Simulation summary

Within r2SCAN, monoclinic BaCO3 (space group P21/m) is found to have a d_NN(C–O) of 1.29 Å and a d_NN(Ba–O) of 2.71 Å.
Within HSE06 with spin–orbit coupling, Sn₃S₄ (space group R3̄m, #166) is found to have a σ_aa/τ at zero doping and T = 300 K of 140 ×10¹⁸ per Ω m s, a σ_aa/τ at zero doping and T = 600 K of 150 ×10¹⁸ per Ω m s, a σ_aa/τ at zero doping and T = 900 K of 160 ×10¹⁸ per Ω m s, an undoped electrical conductivity over relaxation time along the c axis at room temperature of 50 ×10¹⁸ per Ω m s, an undoped electrical conductivity over relaxation time along the c axis at 600 K of 49 ×10¹⁸ per Ω m s and an undoped electrical conductivity over relaxation time along the c axis at 900 K of 50 ×10¹⁸ per Ω m s.
Ga₂MnSe₂S₂ (space group P1, #1) was studied in r2SCAN, where its average phonon frequency of the Mn atoms equals 162 cm-1, its average phonon frequency of the Ga atoms equals 178 cm-1, its average phonon frequency of the Se atoms equals 151 cm-1 and its average phonon frequency of the S atoms equals 253 cm-1.
P-type conduction in Ir₂Se₃ (space group R3̄c, #167) was studied in HSE06 with spin–orbit coupling, where its S at carrier concentration 1e+18 cm⁻³ and T = 300 K equals 365 μV K⁻¹, its S at carrier concentration 1e+19 cm⁻³ and T = 300 K equals 185 μV K⁻¹, its S at carrier concentration 1e+20 cm⁻³ and T = 300 K equals 99 μV K⁻¹ and its S at carrier concentration 1e+21 cm⁻³ and T = 300 K equals 62 μV K⁻¹.